Simulation summary

Calculations on one CH4 molecule in SiO₂ in a low-density amorphous state (transition state with closest guest–host pair H···O at 2.31 Å, in one cell's bottleneck, bounded by a ring of 10 Si plus 10 O and centred 2.07 Å from the nearest atom of the glass without the guest) with r²SCAN+rVV10 (remark: the glass is a bond-switching model) yield an overall charge on the molecule by Bader partitioning of 0.02 e, a largest bond distance within the molecule of 1.090 Å, a max. atomic displ. (host atoms) of 1.63 Å, a glass deformation energy E_def of 0.64 eV and a residual strain energy E_strain after removing the gas of 0.31 eV.